Sc2AgIn3 in Pmm2, orthorhombic by r2SCAN => shear modulus μ 39.5 GPa, modulus of elasticity 101 GPa, transverse contraction ratio 0.28, crystal density 6.87 g/cc, bulk modulus 75.2 GPa, A^U 0.08
ScMg2Sb in P4/mmm by r2SCAN => shear modulus μ 34.6 GPa, modulus of elasticity 86.3 GPa, transverse contraction ratio 0.25, crystal density 4.12 g/cc, bulk modulus 56.5 GPa, A^U 0.31
spinel CuCrTiS4 in Imma, orthorhombic by r2SCAN => shear modulus μ 42.6 GPa, modulus of elasticity 112 GPa, transverse contraction ratio 0.31, crystal density 3.95 g/cc, bulk modulus 96.9 GPa, A^U 0.12 [expt.: CuCrTiS4 (spinel, Fd-3m): density = 3.93 g/cm³ (X-ray density)]
LaYPd6 in P4/mmm, tetragonal by r2SCAN => shear modulus μ 52.4 GPa, modulus of elasticity 138 GPa, transverse contraction ratio 0.32, crystal density 10.1 g/cc, bulk modulus 127 GPa, A^U 0.10
LaNi4Pd in Cmmm by r2SCAN => shear modulus μ 60.1 GPa, modulus of elasticity 158 GPa, transverse contraction ratio 0.32, crystal density 8.93 g/cc, bulk modulus 143 GPa, A^U 0.27
CoCrS2 in P-4m2, tetragonal by r²SCAN+rVV10 => shear modulus μ 23.3 GPa, modulus of elasticity 57.3 GPa, transverse contraction ratio 0.23, crystal density 4.06 g/cc, bulk modulus 28.2 GPa, A^U 3.3
Lu2ZnO4 in C2/m, monoclinic by r2SCAN => shear modulus μ 64.0 GPa, modulus of elasticity 166 GPa, transverse contraction ratio 0.30, crystal density 8.57 g/cc, bulk modulus 132 GPa, A^U 0.78
La2C2S in C2/c, monoclinic by r2SCAN => shear modulus μ 41.8 GPa, modulus of elasticity 107 GPa, transverse contraction ratio 0.28, crystal density 5.33 g/cc, bulk modulus 80.6 GPa, A^U 1.1
Cu2S in P43212 by r2SCAN => shear modulus μ 32.2 GPa, modulus of elasticity 87.4 GPa, transverse contraction ratio 0.36, crystal density 6.05 g/cc, bulk modulus 102 GPa, A^U 0.29 [expt.: density = 5.93 g/cm³ (tetragonal, quenched high-pressure form, specific gravity)]
CoNi2B in Cmcm by r2SCAN => shear modulus μ 90.2 GPa, modulus of elasticity 240 GPa, transverse contraction ratio 0.33, crystal density 8.40 g/cc, bulk modulus 232 GPa, A^U 1.4
Sc4Mg3In2 in P-3m1, trigonal by r2SCAN => shear modulus μ 40.1 GPa, modulus of elasticity 98.3 GPa, transverse contraction ratio 0.23, crystal density 3.88 g/cc, bulk modulus 59.6 GPa, A^U 0.81
V3OF7 in C2221 by r²SCAN+U => shear modulus μ 40.5 GPa, modulus of elasticity 106 GPa, transverse contraction ratio 0.31, crystal density 3.45 g/cc, bulk modulus 86.3 GPa, A^U 2.2